According to DFT-PBEsol, CdHgSTe (P3m1) (-1% biaxial strain in the (0001) plane) has a strain normal to the (0001) plane of 0.824 %.

According to DFT-PBEsol, Cr5FeSe3Te3 (P3m1) (-1% biaxial strain in the (0001) plane) has a strain normal to the (0001) plane of 0.895 %.

According to rev-vdW-DF2, PbTiCSe (#160) (-1.5% biaxial strain parallel to (0001)) has a strain normal to the (0001) plane of 0.928 %.

According to DFT-PBE, IrCo (P63/mmc) (+1.2% biaxial strain in the (0001) plane) (remark: not the ground state) has a strain normal to the (0001) plane of -0.579 %.

According to DFT (r2SCAN), Hf3TiAl2C2 (#164) (+0.75% biaxial strain parallel to (0001)) has a strain normal to the (0001) plane of -0.352 %.

According to rev-vdW-DF2, Ge2SbGaTe5 (P3m1) (-3% biaxial strain in the (0001) plane) has a strain normal to the (0001) plane of 3.126 %.

According to DFT-PBEsol, Zn6SeS2Te3 (#157) (+1.6% biaxial strain parallel to (0001)) has a strain normal to the (0001) plane of -0.909 %.

According to DFT-PBEsol, MnFe5 (#164) (-1.5% biaxial strain parallel to (0001)) has a strain normal to the (0001) plane of 1.061 %.